Computed values

With r²SCAN, we obtain for an In atom (bonded to 5 O; 2.87 Å from the defect) at interstitial H (charge +1; as a hydroxyl; nearest metals Zn at 2.4 Å, Zn at 2.6 Å, In at 2.7 Å, In at 2.9 Å and In at 2.9 Å) in amorphous In-Zn oxide (In:Zn = 2:1) (remark: not checked against measurements; a learned potential made the glass; without the cell's charged background, about 0.2 eV higher per unit of positive charge; with the core hole its sign may differ) an initial-state contribution to the In 1s binding energy shift from the average over In atoms in the defect-free film of 0.12 eV and an In 1s binding energy shift in the initial-state approximation, relative to the same atom without the defect of 0.02 eV.